Computed values

| formula | symmetry | theory | remark | energy of mixing from MgZnO2 and CdZnO2 in the P3m1 structure [meV/atom] |
|---|---|---|---|---|
| Zn3Cd2MgO6 | R3 | DFT (LDA) | doubtful: it includes the strain energy of another functional's geometry | -2.911 |